Within DFT (LDA), ZnGeSe2 (R3m) (remark: doubtful) is found to have a mean electron mass of 0.17 m_e.
Ba3CaTe4 (Cmmm) was studied in optB88-vdW (remark: doubtful), where its mean electron mass equals 0.33 m_e.